ordered Ta0.25Nb0.75C (No. 12)
functional: GGA-PBEsol
atomic volume: 11.0 Å3/atom

ordered SnS0.5Se0.5 (No. 25), ε_[001] = -1.5%, uniaxial
functional: SevenNet-0 (machine-learned potential)
atomic volume: 26.9 Å3/atom

Mn6SnGeC2 (No. 123), ε_[001] = +2%, uniaxial
functional: GGA-PBE
remark: doubtful
applied uniaxial stress (σ > 0 for tension): 5.712 GPa

hexagonal MnFeP
functional: r²SCAN
theoretical density: 6.813 g/cm^3
average nearest-neighbor distance ⟨dNN⟩: 2.328 Å
a: 6.106 Å
unit-cell parameter c: 3.210 Å
mean bond length between the P site and its 9 nearest neighbours: 2.376 Å

ordered Sn0.25Si0.75 (No. 156)
functional: DFT-LDA
atomic volume: 22.6 Å3/atom

AsAl2BN4 (No. 6), +1.5% equibiaxial strain in (001)
functional: GGA-PBE
calculated band gap Eg: 1.30 eV

MgCu2O4 (No. 88), under 3 GPa
functional: WC
calculated minimum vertical band gap: 0.620 eV

In2GaAlS5O (No. 8), ε_[010] = -2.4%, uniaxial
functional: SevenNet-l3i5 (machine-learned potential)
atomic volume: 19.8 Å3/atom

ordered Si0.5Ge0.25Sn0.25 (No. 115), ε_[001] = -3%, uniaxial
functional: GGA-PBEsol
energy relative to the unstrained structure: 5.800 meV/atom
applied uniaxial stress (σ > 0 for tension): -2.429 GPa

corundum-type In2S3
functional: GGA-PBE
lowest optical phonon frequency at Γ (imaginary shown as negative): 58.36 cm⁻¹

YAlN2 (No. 166)
functional: GGA-PBE
remark: without LO-TO splitting
highest Γ-point phonon frequency: 609 cm⁻¹

Cu2InAlO4 (No. 164), +3% equibiaxial strain in (10-10)
functional: PBE+D3+SOC
calculated band gap Eg: 0.48 eV

ReMoSe4 (No. 164), lattice parameters set to SnMoSe4 values
functional: DFT-LDA
calculated band gap Eg: 0.00 eV

Li3Zr2Ir3B (No. 160)
functional: PET-OMAD-S (machine-learned potential)
VRH shear modulus G: 48.01 GPa
VRH-averaged elastic modulus E: 129.5 GPa
C11: 252.0 GPa
C12: 128.8 GPa
C13: 79.90 GPa
C33: 218.1 GPa

Ga5AlP5Sb (P3m1), on the lattice of Ga5AlAs5Sb
functional: GGA-PBEsol
bulk modulus B0: 48 GPa

MgIn2O4 (No. 139), lattice parameters set to MgLa2O4 values
functional: GGA-PBE
remark: doubtful
electronic DOS in a window of about ±0.2 eV centered on the Fermi energy: 0.066 states/eV per atom

Sb2Te3 (No. 166), +2% equibiaxial strain in (0001)
functional: HSE
calculated band gap Eg: 0.00 eV
lab value: unstrained Sb2Te3 (R-3m): band gap 0.3 eV (300 K)

WNbCo4 (F-43m)
functional: MACE-MPA-0 (machine-learned potential)
remark: without LO-TO splitting
highest Γ-point phonon frequency: 325 cm⁻¹

SrBaPb2S6 (No. 121), under 1 GPa
functional: GGA-PBEsol
calculated band gap Eg: 0.00 eV

ordered Sn0.75Ge0.25O2 (No. 47)
functional: GGA-PBEsol
E_f: -1.73 eV atom⁻¹

Sc2InAlN4 (Cmmm)
functional: GGA-PBE
remark: without LO-TO splitting
highest Γ-point phonon frequency: 640 cm⁻¹

CaMgAsBr (No. 25)
functional: GGA-PBEsol
me*: 0.19 m_0

GeSc2Te4, ultrathin sheet, biaxial strain ε∥ = -2.4%
functional: DFT-LDA
remark: doubtful
work function Φ: 5.14 eV

KScHf2O6 (No. 12)
functional: MACE-MPA-0 (machine-learned potential)
remark: without LO-TO splitting
highest Γ-point phonon frequency: 744 cm⁻¹